Within GGA-PBEsol, Cs4Si2As3P (space group Cm) is found to have a hole conductivity effective mass (directional harmonic mean) of 0.680 mₑ, a Hill-averaged shear modulus G_H of 8.01 GPa, a Young's modulus (Voigt–Reuss–Hill average) of 20.92 GPa, an ω_max(Γ) of the simulation cell of 445.5 1/cm, an excess enthalpy over a mechanical mixture of Ibam Cs2SiP2 and Ibam Cs2SiAs2 of 1.076 meV per atom and a Voigt-Reuss-Hill Poisson ratio ν_VRH of 0.307. Within r2SCAN meta-GGA, Li2ThPbSe4 (space group P2/m) is found to have a hole conductivity effective mass (directional harmonic mean) of 0.643 mₑ. LiBeP (lithium beryllium phosphide) (space group P4/nmm) (+0.75% uniaxial strain along [001]) was studied in PBEsol+D3(BJ), where its hole conductivity effective mass (directional harmonic mean) equals 0.345 mₑ, its strain energy per atom equals 0.216 meV per atom and its uniaxial stress σ (positive in tension) equals 0.923 GPa. Ag2InScSe3S (space group P1) was studied in DFT-LDA (remark: doubtful), where its hole conductivity effective mass (directional harmonic mean) equals 0.728 mₑ.